Simulation summary

We ran hybrid DFT (HSE06) on Pb4Sn4S2Te3Se3 (P2/m) (remark: doubtful: it includes the strain energy of another functional's geometry) and found that its mixing enthalpy with respect to R-3m Pb2Sn2SSe3 and R-3m Pb2Sn2STe3 is 22.12 meV/atom.